Q: What does r2SCAN+rVV10 give for Ba4CaTe5 (No. 166) (600 K)?
A: The a-axis lattice thermal conductivity of a single 100 nm grain is 1.6 W/m·K, the κL along b in a single 100 nm grain is 1.6 W/m·K and the lattice thermal conductivity along the c axis within a single 100 nm grain is 1.5 W/m·K.

Q: What does r2SCAN+rVV10 give for PdGeSeS2 (No. 12) (600 K)?
A: The a-axis lattice thermal conductivity of a single 100 nm grain is 0.61 W/m·K, the κL along b in a single 100 nm grain is 12 W/m·K and the lattice thermal conductivity along the c axis within a single 100 nm grain is 0.56 W/m·K.

Q: What does r2SCAN+U give for R-MnO2 (300 K)?
A: The a-axis lattice thermal conductivity of a single 100 nm grain is 20 W/m·K, the κL along b in a single 100 nm grain is 60 W/m·K and the lattice thermal conductivity along the c axis within a single 100 nm grain is 16 W/m·K.

Task: estimate the r2SCAN+rVV10 result for PdGeSe3 (C2/m) (at 600 K).
Answer: a-axis lattice thermal conductivity of a single 100 nm grain 0.41 W/m·K, κL along b in a single 100 nm grain 7.0 W/m·K and lattice thermal conductivity along the c axis within a single 100 nm grain 0.43 W/m·K